Relaxed structures from a DFT study of interstitial H in amorphous In-Ta oxide (In:Ta = 5:1)

They can include metastable forms and reference structures, such as a clean host or a free molecule. Learned potentials proposed many of the starting structures, and made any amorphous part.

A periodic cell (HIn50O100Ta10, charge -1), relaxed in r2SCAN:
161
Lattice="12.7196 0 0 0 12.7196 0 0 0 12.7196" pbc="T T T"
O 5.024 6.361 0.058
O 0.328 9.427 0.079
In 7.115 5.091 0.38
In 8.894 8.453 0.441
O 7.281 11.572 0.435
In 3.929 2.147 0.466
O 10.022 10.269 0.505
In 10.368 3.025 0.663
O 8.258 3.382 0.654
O 2.958 4.105 0.814
O 3.342 9.167 0.843
Ta 3.372 11.316 0.915
O 12.24 2.194 1.061
In 7.41 1.491 1.202
O 8.485 6.474 1.181
O 9.559 0.908 1.284
O 6.844 8.747 1.353
O 5.658 2.61 1.464
In 1.207 3.253 1.537
O 3.947 0.227 1.645
In 3.898 5.624 1.729
O 12.583 12.325 1.836
O 11.941 6.762 1.925
In 0.025 10.197 1.954
O 6.018 5.397 2.252
In 6.904 10.679 2.278
O 2.112 10.957 2.356
O 9.622 8.34 2.644
O 6.672 0.09 2.723
O 10.413 3.901 2.693
In 10.117 6.124 2.712
In 10.761 0.152 2.903
O 2.162 1.921 2.948
In 7.139 7.231 2.911
O 4.845 10.539 2.866
O 2.736 6.809 3.048
In 3.078 8.968 3.063
O 0.798 4.383 3.27
O 0.867 8.817 3.313
O 8.817 11.319 3.258
In 5.905 3.512 3.373
In 0.616 6.561 3.46
O 11.249 10.691 3.483
In 1.341 0.105 3.555
In 8.659 3.238 3.631
O 3.886 4.295 3.611
O 5.178 7.715 3.649
In 4.785 12.706 3.699
O 8.382 5.86 3.934
O 9.289 1.201 4.022
O 7.579 9.156 4.005
Ta 9.588 9.682 3.98
O 12.164 1.368 4.196
In 11.742 3.607 4.373
O 11.391 5.81 4.515
In 7.61 0.134 4.647
O 5.824 1.728 4.634
In 2.27 3.201 4.609
In 4.488 6.029 4.63
O 3.092 12.33 4.676
In 5.519 9.483 4.883
O 10.987 8.545 5.01
In 0.067 9.583 5.11
H 9.954 0.903 5.216
O 3.377 9.305 5.186
O 0.617 11.595 5.193
O 6.06 4.74 5.341
O 6.05 11.49 5.32
O 9.721 3.62 5.525
O 0.529 7.259 5.546
O 0.631 3.894 5.847
O 9.264 10.25 5.889
In 8.092 5.192 5.95
O 10.314 0.619 6.147
O 1.682 1.432 6.052
Ta 11.251 6.882 6.209
In 12.447 0.519 6.284
O 3.568 3.207 6.28
O 9.346 6.941 6.336
O 6.351 8.122 6.26
In 2.699 11.07 6.301
In 5.703 2.777 6.465
O 3.715 6.242 6.488
O 7.79 0.481 6.747
In 2.059 7.569 6.92
In 8.225 8.709 6.851
O 4.634 0.774 6.984
O 1.219 9.575 6.956
In 9.409 2.303 7.223
O 7.532 3.454 7.266
O 11.445 5.253 7.309
In 9.427 11.79 7.411
Ta 2.95 1.474 7.517
O 11.788 2.326 7.534
In 6.099 12.04 7.5
Ta 0.042 3.935 7.675
In 5.435 7 7.721
O 11.607 7.969 7.731
O 11.632 11.711 7.743
O 4.394 10.704 7.78
O 1.431 5.712 7.942
O 7.369 5.966 7.896
O 2.112 12.461 7.904
In 3.303 4.627 7.989
O 7.671 10.641 8.049
O 1.846 2.982 8.265
O 3.556 8.12 8.259
O 4.602 2.814 8.45
In 12.61 9.728 8.623
O 9.676 0.619 8.927
O 8.652 8.368 8.865
O 4.999 5.424 8.956
O 9.314 3.489 9.051
O 6.039 8.529 9.075
Ta 7.689 4.756 9.306
Ta 4.281 9.495 9.315
In 11.599 0.029 9.649
O 6.171 0.294 9.593
O 3.247 1.233 9.694
O 0.004 3.917 9.673
In 10.376 7.579 9.726
O 10.77 9.683 9.732
O 1.086 8.351 9.8
O 6.904 2.889 9.855
Ta 7.535 9.554 9.881
O 9.167 5.731 9.992
In 1.128 6.255 10.004
Ta 5.201 1.946 10.059
O 0.272 11.127 10.134
In 2.053 12.223 10.133
O 5.78 10.573 10.229
In 8.692 1.809 10.335
O 2.656 4.769 10.259
O 11.813 6.258 10.329
O 2.989 10.409 10.338
O 0.517 1.055 10.468
In 1.714 2.846 10.502
In 10.819 4.35 10.529
O 8.124 11.2 10.749
O 4.091 8.192 10.945
O 6.79 5.236 10.984
In 4.547 5.383 10.998
O 10.379 2.409 11.336
O 4.652 3.214 11.377
O 7.447 8.583 11.499
Ta 6.281 11.994 11.504
In 11.465 10.051 11.624
In 2.057 8.723 11.695
O 11.196 12.279 11.715
O 5 0.708 11.76
O 7.685 0.828 11.851
O 10.515 7.97 11.911
O 1.377 6.744 12.106
O 2.11 11.961 12.426
O 1.932 2.021 12.463
In 0.219 0.595 12.629
O 11.182 4.779 12.562
In 12.053 6.671 12.578
In 5.324 8.548 12.6
O 4.98 10.866 12.571
In 9.278 12.081 12.56

A periodic cell (HIn50O100Ta10, charge -1), relaxed in HSE06:
161
Lattice="12.7196 0 0 0 12.7196 0 0 0 12.7196" pbc="T T T"
O 4.841 6.453 0.096
O 0.305 9.507 0.093
In 7.19 4.991 0.447
In 8.874 8.44 0.419
O 9.929 10.289 0.406
In 3.961 2.141 0.46
O 7.244 11.883 0.486
In 10.385 3.012 0.637
O 8.291 3.29 0.66
O 3.317 9.223 0.809
O 3.002 4.087 0.868
Ta 3.383 11.328 0.896
O 12.276 2.221 1.012
In 7.425 1.394 1.236
O 8.483 6.458 1.196
O 9.604 0.893 1.281
O 5.716 2.58 1.406
O 6.846 8.746 1.404
In 1.248 3.234 1.565
O 3.994 0.202 1.667
In 3.864 5.663 1.78
O 12.673 12.38 1.828
O 11.952 6.658 1.916
In 0.005 10.261 1.966
In 6.683 10.747 2.083
O 6.026 5.364 2.19
O 2.118 10.975 2.334
O 9.736 8.306 2.523
O 10.415 3.806 2.703
In 10.131 6.014 2.687
O 6.68 0.091 2.893
In 10.913 0.252 2.86
In 7.189 7.146 2.943
O 4.787 10.455 2.897
O 2.183 1.92 2.983
O 2.693 6.909 3.004
In 2.99 9.028 3.056
O 8.507 10.948 3.138
In 5.921 3.509 3.315
O 0.826 4.392 3.27
O 0.788 8.873 3.324
O 11.133 10.768 3.36
In 0.61 6.58 3.458
In 1.397 0.104 3.595
O 3.877 4.405 3.617
In 8.699 3.021 3.704
O 5.264 7.646 3.696
In 4.796 0.028 3.789
O 8.429 5.743 3.909
Ta 9.605 9.553 3.892
O 9.321 0.94 4.017
O 12.215 1.406 4.197
In 11.791 3.627 4.366
O 7.883 8.685 4.376
O 5.337 1.912 4.518
O 11.418 5.853 4.511
In 2.335 3.224 4.61
In 4.551 6.017 4.713
O 3.097 12.208 4.691
In 7.822 12.327 4.654
In 5.447 9.385 4.909
O 10.948 8.596 5.077
H 9.969 0.829 5.236
O 3.312 9.223 5.2
In 0.057 9.585 5.155
O 0.545 11.605 5.159
O 6.097 4.741 5.314
O 6.007 11.345 5.313
O 9.865 3.573 5.468
O 0.531 7.299 5.551
O 0.675 3.906 5.848
O 9.196 10.453 5.797
In 8.126 5.111 5.922
O 1.717 1.432 6.046
O 10.34 0.671 6.186
Ta 11.249 6.866 6.234
In 12.462 0.532 6.28
O 3.549 3.268 6.321
In 5.692 2.756 6.371
O 9.352 6.865 6.381
O 6.274 8.196 6.409
In 2.722 11.042 6.354
O 3.759 6.256 6.545
O 7.766 0.311 6.641
In 8.245 8.74 6.675
O 7.619 3.248 6.936
In 2.104 7.598 6.875
O 4.655 0.788 6.967
O 1.211 9.602 6.974
In 9.517 2.357 7.206
O 11.488 5.259 7.308
In 9.436 11.819 7.427
Ta 2.98 1.505 7.506
O 11.833 2.353 7.54
In 6.097 12.006 7.468
Ta 0.099 3.95 7.667
O 11.596 7.992 7.718
In 5.437 7.007 7.816
O 4.387 10.72 7.789
O 11.635 11.74 7.761
O 7.303 5.81 7.927
O 2.132 12.494 7.895
In 3.318 4.652 8.038
O 1.457 5.738 7.95
O 7.68 10.657 8.094
O 1.863 2.995 8.284
O 3.531 8.175 8.268
O 4.629 2.842 8.424
In 12.606 9.739 8.643
O 8.623 8.386 8.782
O 9.698 0.682 8.904
O 9.264 3.594 9.028
O 4.934 5.493 9.081
O 6.007 8.525 9.167
Ta 4.259 9.518 9.353
Ta 7.669 4.835 9.465
O 6.184 0.351 9.571
In 11.609 0.051 9.652
O 3.272 1.26 9.664
O 0.004 3.941 9.665
In 10.337 7.621 9.721
O 10.765 9.696 9.739
O 6.903 2.97 9.824
O 1.063 8.386 9.833
Ta 7.517 9.557 9.841
Ta 5.197 1.98 10.031
In 1.095 6.293 9.993
O 9.125 5.805 10.116
O 0.272 11.161 10.117
In 2.051 12.256 10.092
O 5.772 10.626 10.204
In 8.701 1.876 10.277
O 2.603 4.787 10.307
O 11.777 6.281 10.281
O 2.98 10.467 10.335
O 0.534 1.076 10.464
In 1.701 2.871 10.511
In 10.825 4.383 10.512
O 8.086 11.19 10.797
O 4.051 8.277 10.963
O 6.745 5.265 11.127
In 4.472 5.371 11.103
O 10.379 2.457 11.289
O 4.644 3.221 11.36
Ta 6.303 12.06 11.443
O 7.438 8.611 11.499
In 11.439 10.065 11.63
O 4.992 0.727 11.72
O 7.723 0.872 11.746
In 2.022 8.746 11.72
O 11.219 12.307 11.713
O 10.518 7.981 11.912
O 1.316 6.778 12.091
O 2.147 12 12.415
O 1.967 2.041 12.457
O 11.111 4.804 12.545
In 9.284 12.129 12.515
In 0.267 0.611 12.61
In 12.016 6.663 12.574
In 5.314 8.542 12.606
O 5.073 10.878 12.625
